* PaLi2RbBr8 (space group C2/m, #12): r2SCAN+rVV10 m*_DOS (electrons) 29 m_e, conduction band effective density of states N_c at 300 K 3.9e+21 cm^-3, energy of the next conduction band above the lowest one 0.23 eV, hole effective mass 3.1 m_e, effective hole mass in the layer plane 4.2 m_e, effective hole mass for density of states calculations 4.0 m_e